Calculated properties

[r²SCAN+rVV10//rev-vdW-DF2] the reaction CoH(PF3)4* → CoH(PF3)3* + PF3* on Co(0001) (remark: this method puts whole depositions too far uphill): surface reaction energy ΔE, each adsorbate in its own cell = -2.35 eV